Simulation summary

PBEsol+DMFT predicts that Cd-site Ni (Ni_Cd) in CdIn2O4 in I4_1/amd, no. 141 (1 in every 4 substituted) has a largest lasting moment of a d shell in the paramagnet of 1.952 μB and a largest instantaneous moment of a d shell of 1.968 μB. PBEsol gives the ordered Cd0.6Hg0.4Se0.4Te0.6(010) surface in Cm, no. 8 (9.0 Å slab) an electron affinity of 4.3 eV. SCAN+rVV10 gives the MgY2Cu2(100) surface in P4/mbm, no. 127 (7.6 Å slab) (remark: doubtful) a density of states within about 0.2 eV of the Fermi level of 0.735 states/eV per atom. optB86b-vdW gives the neutral Al vacancy (V_Al) (site 2 of 4) in TiAl7 in C2/m, no. 12 (32-atom simulation cell, Al-rich chemical potentials) (remark: doubtful: it includes the strain energy of another functional's geometry) a defect formation energy of 0.6 eV.